| Compound | Space group | Theory | Calculated electronic band gap [eV] |
|---|---|---|---|
| Na3AlAs2 | Ibam | DFT-r2SCAN | 1.5 |
| CuInO(PO4) | Pnma | DFT-r2SCAN | 1.7 |